Simulation summary

Calculations on C6Al2Cl10N2S4 (P-1) (under 1.5 GPa) with LDA yield a harmonic mean of the directional hole effective masses of 2.538 m0. Calculations on BaCdTiSe4 (P21/m) with r2SCAN yield a harmonic mean of the directional hole effective masses of 1.122 m0. Calculations on wolframite-type GaTaO4 (+3% (001) biaxial strain) with SG4 (remark: doubtful) yield a harmonic mean of the directional hole effective masses of 1.607 m0. With optPBE-vdW, we obtain for AsCl5 (P21/c) a harmonic mean of the directional hole effective masses of 3.572 m0.